DFT results

According to r2SCAN+rVV10, the (211) surface of PbCdI₄ in I4₁/a (remark: perhaps lowered by a distortion) has a surface energy of 0.19 J m⁻².